DFT results

We ran r2SCAN on Mo2C in R-3m, rhombohedral and found that its free-carrier plasma energy without interband screening is 6.12 eV, its minimum unscreened plasma energy over polarizations is 5.38 eV, its plasmonic figure of merit −ε′/ε″ at 633 nm is 0.02, its solar absorptivity of the opaque material is 41 %, its light transmittance τv of a 10 nm layer is 26 % and its width of the energy range where the principal components of Re ε differ in sign is 0.00 eV.
We ran r2SCAN+rVV10 on the 193Ir Mössbauer parameters of Ir4SnBi12 in Im-3, cubic and found that its isomer shift (IS) at the Ir site relative to Ir metal is -0.71 mm/s.
We ran r2SCAN on Sr4AuN in I4_1/a, tetragonal and found that its average Sr Bader charge is 1.15 e, its average Au Bader charge is -2.47 e and its average N Bader charge is -2.13 e.
When the 119Sn Mössbauer parameters of ZrSnSe2S2 in Pmn2_1, orthorhombic is calculated with r2SCAN+rVV10, the tin isomer shift referenced to SnO2 or CaSnO3 is 1.33 mm/s, the nuclear quadrupole splitting of Sn is -0.72 mm/s, the Vzz at the Sn nucleus is 8.65 ×10²¹ V/m² and the asymmetry parameter of the electric field gradient at Sn is 0.10.
We ran r2SCAN+U on Rb2VO(P2O7) in P212121 and found that its avg. Bader vol. (Rb) is 26.8 Å3, its avg. Bader vol. (V) is 8.2 Å3, its avg. Bader vol. (P) is 2.9 Å3 and its avg. Bader vol. (O) is 17.1 Å3.
When BaCa3Au4 in P4/mmm, tetragonal is calculated with r2SCAN, the Im ε_inter at ħω = 3 eV is 8.7 and the Im ε_inter at ħω = 5 eV is 5.2.
When Y3RuZn8 in R3m, rhombohedral is calculated with r2SCAN, the orbital-resolved DOS at EF for Y 4d (eV⁻¹ per Y atom) is 0.73, the orbital-resolved DOS at EF for Ru 4d (eV⁻¹ per Ru atom) is 0.69 and the orbital-resolved DOS at EF for Zn 3d (eV⁻¹ per Zn atom) is 0.010.
We ran r2SCAN+U on Mg30CrTiO32 in P4/mmm, tetragonal and found that its Cr 3d orbital occupancy per atom is 4.5, its VBM-referenced center of mass of the occupied Cr 3d partial DOS is -2.78 eV, its Ti 3d orbital occupancy per atom is 2.6, its VBM-referenced center of mass of the occupied Ti 3d partial DOS is -1.79 eV, its O 2p orbital occupancy per atom is 5.5 and its VBM-referenced center of mass of the occupied O 2p partial DOS is -5.76 eV.
When MgPuF6 in C2/m, monoclinic is calculated with r2SCAN+U, the Vzz at the Mg nucleus is 0.049 ×10²¹ V/m², the asymmetry parameter of the electric field gradient at Mg is 0.22, the Mg quadrupolar coupling constant CQ (absolute value) is 0.234 MHz and the position of the highest-frequency peak in the magnesium NQR spectrum is 0.070 MHz.
We ran r2SCAN on Co3Ge in Pm-3m and found that its R at λ = 450 nm is 57 %, its R at λ = 550 nm is 52 %, its R at λ = 633 nm is 58 % and its R at λ = 650 nm is 59 %.
We ran r2SCAN on HfZr3N4 in Pm-3m, cubic and found that its enthalpy of formation is -1.92 eV atom⁻¹.
We ran r2SCAN on Ca2Au5Ge3 in Ibam, orthorhombic and found that its ħω_p is 3.53 eV, its rms electron group velocity at EF is 5.37 ×10⁵ m/s, its ρλ is 22.5 ×10⁻¹⁶ Ω m², its ωp,min is 3.05 eV, its largest principal value of ωp is 3.88 eV and its product of resistivity and electron mean free path along the most favourable axis is 18.7 ×10⁻¹⁶ Ω m².